- the gas-phase reaction MnCp(vtms)(CO)2 → MnCp(vtms)(CO) + CO, vtms: vinyltrimethylsilane: a collision-limit estimate on ωB97M-V//PBE0-D3(BJ) (remark: not checked against measurements; the functionals disagree widely) log10(k∞,max/s⁻¹) at 200 °C 5.8, log10(k∞,max/s⁻¹) at 300 °C 8.1, log10(k∞,max/s⁻¹) at 400 °C 9.7
- gas-phase reaction SI2 → SI + I: a collision-limit estimate on ωB97M(2)//PBE0-D3(BJ) (remark: not checked against measurements; spin-orbit coupling is treated only roughly) log10(k∞,max/s⁻¹) at 200 °C -1.2, log10(k∞,max/s⁻¹) at 300 °C 1.8, log10(k∞,max/s⁻¹) at 400 °C 3.8
- gas-phase reaction ScCp2(OtBu) → ScCp2 + OtBu: a collision-limit estimate on ωB97M(2)//PBE0-D3(BJ) (remark: not checked against measurements) log10(k∞,max/s⁻¹) at 200 °C -30.9, log10(k∞,max/s⁻¹) at 300 °C -22.0, log10(k∞,max/s⁻¹) at 400 °C -15.8
- gas-phase reaction NiCl2(py) → NiCl2 + pyridine, py: pyridine: a collision-limit estimate on PBE0-D3(BJ) (remark: not checked against measurements) log10(k∞,max/s⁻¹) at 200 °C 2.4, log10(k∞,max/s⁻¹) at 300 °C 5.0, log10(k∞,max/s⁻¹) at 400 °C 6.9
- gas-phase reaction TaF4(SMe) → TaF4 + SMe: a collision-limit estimate on PBE0-D3(BJ) (remark: not checked against measurements) log10(k∞,max/s⁻¹) at 200 °C -15.5, log10(k∞,max/s⁻¹) at 300 °C -9.5, log10(k∞,max/s⁻¹) at 400 °C -5.4
- the gas-phase reaction BEtCl2 → BCl2 + Et: a collision-limit estimate on CCSD(T)//PBE0-D3(BJ) (remark: not checked against measurements) log10(k∞,max/s⁻¹) at 200 °C -27.4, log10(k∞,max/s⁻¹) at 300 °C -19.2, log10(k∞,max/s⁻¹) at 400 °C -13.4
- gas-phase reaction BaCp2 → BaCp + Cp: a collision-limit estimate on PBE0-D3(BJ) (remark: not checked against measurements) log10(k∞,max/s⁻¹) at 200 °C -22.0, log10(k∞,max/s⁻¹) at 300 °C -15.0, log10(k∞,max/s⁻¹) at 400 °C -10.0
- gas-phase reaction Zr(iBu)Cl3 → ZrCl3 + iBu: a collision-limit estimate on ωB97M(2)//PBE0-D3(BJ) (remark: not checked against measurements) log10(k∞,max/s⁻¹) at 200 °C -11.8, log10(k∞,max/s⁻¹) at 300 °C -6.3, log10(k∞,max/s⁻¹) at 400 °C -2.4
- gas-phase reaction MnBr2 → MnBr + Br: a collision-limit estimate on ωB97M(2)//PBE0-D3(BJ) (remark: not checked against measurements) log10(k∞,max/s⁻¹) at 200 °C -25.2, log10(k∞,max/s⁻¹) at 300 °C -17.9, log10(k∞,max/s⁻¹) at 400 °C -12.7
- the gas-phase reaction [Li(OtBu)]2 → 2 Li(OtBu): a collision-limit estimate on ωB97M(2)//PBE0-D3(BJ) (remark: not checked against measurements) log10(k∞,max/s⁻¹) at 200 °C -8.9, log10(k∞,max/s⁻¹) at 300 °C -4.2, log10(k∞,max/s⁻¹) at 400 °C -1.0
- gas-phase reaction ZnEt2(NHMe2) → ZnEt2 + HNMe2: a collision-limit estimate on r²SCAN-D4//PBE0-D3(BJ) (remark: not checked against measurements; at the collision or kT/h limit) log10(k∞,max/s⁻¹) at 200 °C 13.0
- gas-phase reaction SnMe3(vinyl) → SnMe3 + vinyl: a collision-limit estimate on PBE0-D3(BJ) (remark: not checked against measurements) log10(k∞,max/s⁻¹) at 200 °C -15.6, log10(k∞,max/s⁻¹) at 300 °C -9.6, log10(k∞,max/s⁻¹) at 400 °C -5.4
- the gas-phase reaction SnMe3(OSiH3) → SnMe3 + OSiH3: a collision-limit estimate on ωB97M-V//PBE0-D3(BJ) (remark: not checked against measurements) log10(k∞,max/s⁻¹) at 200 °C -28.9, log10(k∞,max/s⁻¹) at 300 °C -20.6, log10(k∞,max/s⁻¹) at 400 °C -14.8
- gas-phase reaction InF3(NMe3) → InF3 + NMe3: a collision-limit estimate on ωB97M(2)//PBE0-D3(BJ) (remark: not checked against measurements) log10(k∞,max/s⁻¹) at 200 °C -0.3, log10(k∞,max/s⁻¹) at 300 °C 2.9, log10(k∞,max/s⁻¹) at 400 °C 5.2
- the gas-phase reaction Mo(cod)(CO)4 → Mo(CO)4 + cod, cod: 1,5-cyclooctadiene: a collision-limit estimate on ωB97M-V//PBE0-D3(BJ) (remark: not checked against measurements) log10(k∞,max/s⁻¹) at 200 °C -4.7, log10(k∞,max/s⁻¹) at 300 °C -0.3, log10(k∞,max/s⁻¹) at 400 °C 2.8
- gas-phase reaction Ge(NH2)2(NMe2)2 → Ge(NH2)(NMe2)2 + NH2: a collision-limit estimate on PBE0-D3(BJ) (remark: not checked against measurements) log10(k∞,max/s⁻¹) at 200 °C -18.9, log10(k∞,max/s⁻¹) at 300 °C -12.3, log10(k∞,max/s⁻¹) at 400 °C -7.6